DFT results

crystal & case & method & remark & tungsten 4f7/2 electron binding energy below the Fermi level after calibration against a single experimental peak [eV] & W 4f7/2 core-level shift with respect to the substrate line [eV] \\
\hline
pristine W(110) & surface W atom (bonded to H and 10 W; level with the adsorbate-free surface's top heavy atom; one of 2 alike) beside reacted MeSH (split into CH3S (on W) and H (on W)), θ = 0.88 nm⁻² & PBEsol ΔSCF on r²SCAN+rVV10 geometries & its lab check passed, but had no case like this; other products may be lower & 31.20 & -0.19 \\